First-principles data

When monoclinic InZnTlI₂Br₄ (space group C2, No. 5) is calculated with rev-vdW-DF2, the hole mass (harmonic mean over directions) is 0.852 m_e, the shear modulus (Hill average) is 5.78 GPa, the Young's modulus (Hill average) is 15.78 GPa, the Poisson's ratio (Hill average) is 0.364 and the longitudinal speed of sound in a polycrystal is 2.327 km/s.

When SrSnSeO6 (space group P312) is calculated with r2SCAN+D3(BJ) (remark: doubtful), the hole mass (harmonic mean over directions) is 4.617 m_e.

When CsLi2SeCl (space group I4mm) is calculated with DFT (PBEsol) (remark: doubtful), the hole mass (harmonic mean over directions) is 1.558 m_e.

When cubic CsCaIrH₆ (cesium calcium iridium hydride) (space group F4̄3m, No. 216) is calculated with HSE06 hybrid DFT (remark: doubtful), the hole mass (harmonic mean over directions) is 8.015 m_e.